formula & space group & case & theory & remark & net magnetic moment [μB/atom] \\
\hline
rhombohedral Fe1 Mn1 O3 & R-3 & - & optPBE-vdW & - & 0.2 \\
cubic Er1 Ir4 Mn1 & F-43m & with the lattice vectors of ErMnCo$_4$ & r2SCAN meta-GGA & - & 1.3 \\
hexagonal Mn1 Mo1 N2 & P6$_3$/mmc & - & optB88-vdW+SOC & not the ground state & 1.2 \\
rhombohedral Mn1 S2 & R-3m & (0001)-plane biaxial strain: +3.6% & PBEsol+SOC & - & 1.0 \\